First-principles data

- Bi2RuFeO6 (space group Cm, No. 8): r2SCAN D(E) averaged from about 0.2 eV below to about 0.2 eV above E_F 0.280 states/eV per atom, spin polarization around the Fermi energy -99.81 %, maximum local spin moment 4.049 Bohr magnetons
- VGe2 (space group I4/mmm, No. 139): LDA formation enthalpy -0.17 eV atom⁻¹
- PtNi3S6 (space group R3, No. 146): r2SCAN+rVV10 mean atomic volume 15.3 Å3/atom
- KNaBeGeCl6 (space group R3, No. 146), +2% biaxial strain in (0001), no Poisson relaxation: PBEsol (remark: doubtful) m_e* 1.33 m_0
- Y2Mn2Ga2B (space group C2/m), -1% biaxial strain in the (100) plane: PBEsol mean atomic volume 16.0 Å3/atom
- CdO (space group Fm-3m), +2.25% uniaxial strain along [001], other dimensions held: PBEsol calculated bandgap 0.00 eV [lab value: unstrained CdO (Fm-3m): optical gap 2.1 eV (mostly optical gaps, may exceed electronic gap)]
- wurtzite CdTe (space group P63mc): r2SCAN second-order elastic constant C13 26.59 GPa, second-order elastic constant C33 69.59 GPa, second-order elastic constant C44 11.38 GPa, isotropic Poisson ratio (VRH) 0.346, longitudinal wave velocity of the polycrystalline aggregate 3.215 km/s, transverse sound velocity v_t of the polycrystalline aggregate 1.558 km/s [lab value: CdTe (zincblende, F-43m): Poisson's ratio 0.41, longitudinal speed of sound 3.4 km/s (300 K), transverse speed of sound 1.7 km/s (300 K)]
- Pd3Ag2Bi (space group Cmmm), on the lattice of Pd3Ag2Sn: optB88-vdW D(E) averaged from about 0.2 eV below to about 0.2 eV above E_F 0.467 states/eV per atom